We ran PBE0-D3(BJ)/SMD//B3LYP-D4 with 12 explicit outer waters on [La(C₆H₄O₂)(H₂O)₆]⁺(aq) + C₆H₄O₂²⁻(aq) ⇌ [La(C₆H₄O₂)₂(H₂O)₅]⁻(aq) + H₂O (ligand, in any protonation state: catecholate) (remark: the same calculation in ωB97M-V/SMD missed its lab check; the method's mean absolute error on like measurements is 3.3 log units) and found that its log10 K_assoc at T = 25 °C is 6.5.
When the binding of SO₄²⁻ to [Sn(SO₄)(H₂O)₃] in water to give [Sn(SO₄)₂]²⁻ and 3 H₂O (ligand, in any protonation state: sulfate) is calculated with ωB97M-V/SMD//B3LYP-D4 with no outer waters (remark: this method missed its lab check; the method's mean absolute error on like measurements is 9.3 log units), the log10 K_assoc at T = 25 °C is 9.9 and the standard free energy of reaction (ΔG°_r, 25 °C) is -56.3 kJ/mol.